Simulation summary

## MoSSe, 2D form
PBEsol results
in-plane ⟨Y$_{2D}$⟩: 123.1 N/m

## InTe, sheet
PBE results
in-plane ⟨Y$_{2D}$⟩: 18.90 N/m

## Sn$_{2}$SSe, 2D form
PET-MAD-S 1.6 (machine-learned potential) results
remark: doubtful: it relaxed to a cell whose proportions differ from the given one's by over 8%
in-plane ⟨Y$_{2D}$⟩: 20.21 N/m

## SnO$_{2}$, 2D form
PBE results
in-plane ⟨Y$_{2D}$⟩: 117.3 N/m

## MgI$_{2}$, 2D form
LDA results
in-plane ⟨Y$_{2D}$⟩: 29.51 N/m

## Tl$_{2}$Se, 2D form
MACE-MPA-0 (machine-learned potential) results
in-plane ⟨Y$_{2D}$⟩: 11.49 N/m

## AlN, sheet
PBEsol results
in-plane ⟨Y$_{2D}$⟩: 112.4 N/m

## MoTe2, sheet
PBE results
in-plane ⟨Y$_{2D}$⟩: 78.32 N/m